Task: estimate the HSE06+D3(BJ) result for C3H5NSe2 (P-1) (on the lattice of C3H5NS2).
Answer: theoretical energy band gap 3.03 eV

Q: What does vdW-DF-cx give for cubic Ti-Bi compound TiBi (P213, no. 198)?
A: The mean density of states in a window of roughly ±0.2 eV centred on E_F is 0.618 states/eV per atom.

Task: estimate the r2SCAN meta-GGA result for tetragonal Ta-Rh-Al compound Ta4RhAl (I422, no. 97).
Answer: formation energy from the elements -0.24 eV per atom

Task: estimate the HSE06 hybrid DFT result for MgZnHg2SeTe3 (Amm2).
Answer: energy per atom referenced to the Pmm2 atomic arrangement 1.017 meV/atom